First-principles data

Task: estimate the r2SCAN result for Zr2Pd3Zn (P4mm).
Answer: Drude plasma frequency 3.53 eV, √⟨v_F²⟩ 4.05 ×10⁵ m/s, resistivity–mean free path product (ρλ) 17.9 ×10⁻¹⁶ Ω m², lowest free-carrier plasma energy 2.87 eV, maximum plasma energy ħω_p 3.82 eV and figure of merit ρλ along the optimal transport axis 15.6 ×10⁻¹⁶ Ω m²

Task: estimate the r2SCAN+U result for BaMn2(PO4)2 (R-3).
Answer: electron effective mass in the ab plane 0.48 m0 and electron effective mass along c 0.52 m0